At the GGA-PBEsol level, the band of the antisymmetric deformation of SiH3 bonded to C (mixed with the umbrella of SiH3 bonded to C; 2 modes per cell) at the reacting site after the step SiH4(g) → SiH3* + H* (at the two atoms of one dimer (bare Si and bare C)) on clean Si(001)-2×1 (2.4 nm² cell) (remark: the product may have lower forms) shows an intensity-weighted mean harmonic frequency of 1863 cm^-1.